Simulation summary

With vdW-DF-cx, we obtain for the (11-20) facet of AlPt2Y (P6_3/mmc) (10.8 Å thick layer) a vacuum work function of 3.73 eV.
Calculations on the (110) facet of GaAgMgCa (F-43m) (4.9 Å thick layer) with DFT-LDA yield a vacuum work function of 3.21 eV.
With DFT (PBEsol), we obtain for the (110) surface of Ta4NbW (P4/mmm) (6.9 Å film) a surface energy of 2.72 J m⁻².
With optB86b-vdW, we obtain for the (100) facet of SnSrS2 (P2_1/m) (8.4 Å thick layer) an ionisation energy of 4.61 eV.
With DFT-LDA, we obtain for germanium-site silicon (Si_Ge) in Sc5Ge2Te2 (Cmce) (1 of 8 replaced) a density of states within about 0.4 eV of the Fermi energy of 0.829 states/eV per atom.
With DFT-LDA, we obtain for the (101) surface of Sc3CoCu2 (P4/mmm) (9.0 Å film) a vacuum work function of 3.61 eV.
Calculations on the (100) facet of PtZr2Si2 (P4/mbm) (12.7 Å thick layer) with hybrid DFT (HSE06) yield a vacuum work function of 3.50 eV.
With hybrid DFT (HSE06), we obtain for silicon-site gallium (Ga_Si) (site 3 of 8) in 24R-SiC (R3m) (dopant: Ga, 12.5%) a calculated highest occupied to lowest unoccupied eigenvalue gap of 0.000 eV.
With r2SCAN+rVV10+SOC, we obtain for the (010) facet of Cu2Y2O5 (C2/m) (3.9 Å thick layer) a surface energy of 1.46 J m⁻².
Calculations on the (010) facet of Hg2Cd2STe3 (Cm) (11.2 Å thick layer) with DFT (PBEsol) yield a surface energy of 0.21 J m⁻².
Calculations on the (100) facet of Fe3C-type Pt3Si (5.5 Å thick layer) with HSEsol yield a calculated electronic band gap of 0.00 eV.
With r2SCAN+SOC, we obtain for the (001) surface of YIrGa (Pnma) (3.8 Å film) a vacuum work function of 2.72 eV.
Calculations on germanium-site iron (Fe_Ge) (site 1 of 2) in YGe2NbO8 (I-4m2) (1 of 6 replaced) with SOGGA yield a largest atomic spin magnetic moment of 2.940 μB.
With WC, we obtain for AlCuCa (Pnma) a calculated electronic band gap of 0.00 eV.
Calculations on ZnSrLiF6 (P312) with hybrid DFT (HSE06) (remark: doubtful: it includes the strain energy of another functional's geometry) yield a ΔHf of -2.70 eV per atom.
With DFT (r2SCAN), we obtain for a neutral Ag interstitial in Ag2FeSiS4 (Pc) (32-atom cell) a density of states within about 0.4 eV of the Fermi energy of 0.178 states/eV per atom, a spin polarization around the Fermi energy of -99.98 %, a total magnetic moment per cell of 15 μB and a largest atomic spin magnetic moment of 3.226 μB.
Calculations on a neutral Zn interstitial in MgZn5S5Se (R3m) (36-atom cell, from the pure elements) with DFT (PBEsol) (remark: doubtful: it relaxed to a cell whose proportions differ from the given one's by over 8%) yield an E_form of 2.49 eV.
Calculations on In3Ru (P4_2/mnm) with HSE12s yield a calculated Eg^dir of 1.034 eV.
Calculations on the (11-20) surface of TiVInC (P63mc) (6.1 Å film) with DFT (PBEsol) yield a calculated electronic band gap of 0.00 eV.
With hybrid DFT (HSE06), we obtain for yttrium-site tantalum (Ta_Y) in ZnIr2Y3Mg3 (P31m) (1 of 9 replaced) a density of states within about 0.4 eV of the Fermi energy of 0.559 states/eV per atom.
Calculations on the (10-10) facet of Pd2Co3Fe (P-3m1) (9.0 Å thick layer) with DFT (PBEsol) yield a magnetic moment of 1.45 μ_B/atom.
With DFT (r2SCAN), we obtain for platinum-site gold (Au_Pt) in Cu2PtRh (Cm) (1 of 9 replaced) an a of 4.643 Å, a b-axis lattice constant of 2.679 Å, a unit cell dimension c of 8.713 Å, a ⟨d⟩ from the doped site to its 12 NNs of 2.698 Å and a per-atom volume change ΔV/V0 of 0.486 %.
Calculations on the (0001) surface of Pt7Pd2 (P-31m) (20.3 Å film) with r2SCAN+rVV10 yield a surface energy of 1.97 J m⁻².
With DFT (r2SCAN), we obtain for the (111) facet of Ir3Mn (Pm-3m) (6.5 Å thick layer) a vacuum work function of 5.06 eV.
Calculations on CdLi2SiTe4 (I-42m) with PET-OMAD-S (machine-learned potential) yield a single-crystal elastic constant C44 of 10.36 GPa, a maximum zone-centre phonon frequency ω_max of the modelled cell of 373.4 cm⁻¹, a ν (Hill average) of 0.337, a longitudinal sound speed in the polycrystalline material of 3.075 km s⁻¹, a shear sound speed (polycrystalline) of 1.526 km s⁻¹ and a Debye characteristic temperature from elastic data of 164.7 K.
Calculations on the (100) facet of Mo5Sc (C2/m) (14.3 Å thick layer) with DFT (r2SCAN) yield a mean nearest-neighbor separation of 2.619 Å, a separation of the film's two opposite outermost atomic planes of 12.91 Å and a shortest interatomic distance of 2.256 Å.
Calculations on Nb substituting for Cu in delafossite LaCuO2 (R-3m) (1 in 8) with DFT (r2SCAN) (remark: doubtful: two programs disagree under PBEsol) yield an energy of substitution of 1.28 eV.
With DFT (r2SCAN), we obtain for Mo5V3N8 (P-6m2) a ΔHf of -0.78 eV per atom.
Calculations on CsRbLiSb (P21/m) with rMGGAC yield a me* of 0.72 m0.
Calculations on neutral yttrium on the scandium site (Y_Sc) in Zn6ScY (P4/mmm) (32-atom cell, chemical potentials of the pure elements) with r2SCAN+SOC yield an E_form of 0.03 eV.
With DFT (r2SCAN), we obtain for the (11-20) surface of Na3LaCl6 (R-3) (10.5 Å film) a conduction band minimum below the vacuum level of 2.93 eV.
Calculations on a neutral hafnium vacancy defect (Vac_Hf) in MoHf2SnS8 (C2/m) (24-atom cell, chemical potentials of the pure elements) with r2SCAN+SOC (remark: doubtful: it includes the strain energy of another functional's geometry) yield an E_form of 7.19 eV.